Task: estimate the DFT (r2SCAN) result for the (010) monoclinic MgSc8(SH)6S10 surface [C2].
Answer: surface energy 0.47 J/m²